Calculated properties

Compound & Symmetry & Case & Functional & Remark & Result \\
\hline
Co9Si4B2 & I-42m, #121 & Cl at an interstitial site (Cl_i) & r2SCAN meta-GGA & - & change in cell volume induced by one extra chlorine atom 17.5 Å^3; Δμ_tot of the cell upon incorporation of a single Cl atom 3.45 Bohr magnetons \\
FeCo10B3 & Fm-3m, #225 & Cl at an interstitial site (Cl_i) & r2SCAN meta-GGA & - & change in cell volume induced by one extra chlorine atom 10.7 Å^3; Δμ_tot of the cell upon incorporation of a single Cl atom 0.23 Bohr magnetons \\
TiNb3Sn2C2 & P3m1, #156 & Cl at an interstitial site (Cl_i) & r2SCAN meta-GGA & - & change in cell volume induced by one extra chlorine atom 31.4 Å^3; Δμ_tot of the cell upon incorporation of a single Cl atom 0.00 Bohr magnetons \\
Hf2GaC & P63/mmc & interstitial Cl & r2SCAN meta-GGA & with one Ga atom pushed out of its site & change in cell volume induced by one extra chlorine atom 6.4 Å^3 \\
AlRuO4 & P21/c, #14 & Cl at an interstitial site (Cl_i) & r2SCAN meta-GGA & - & change in cell volume induced by one extra chlorine atom 18.1 Å^3; Δμ_tot of the cell upon incorporation of a single Cl atom 0.99 Bohr magnetons \\
Zr3Ta3N & Fd-3m, #227 & Cl at an interstitial site (Cl_i) & r2SCAN meta-GGA & with one N atom pushed out of its site & change in cell volume induced by one extra chlorine atom 26.2 Å^3 \\
CoGa2Al6 & P-62m, #189 & Cl at an interstitial site (Cl_i) & r2SCAN meta-GGA & - & change in cell volume induced by one extra chlorine atom 39.5 Å^3; Δμ_tot of the cell upon incorporation of a single Cl atom 0.00 Bohr magnetons \\
Ni2GeSi & P21/m, #11 & Cl at an interstitial site (Cl_i) & r2SCAN meta-GGA & - & change in cell volume induced by one extra chlorine atom 30.5 Å^3; Δμ_tot of the cell upon incorporation of a single Cl atom 0.00 Bohr magnetons \\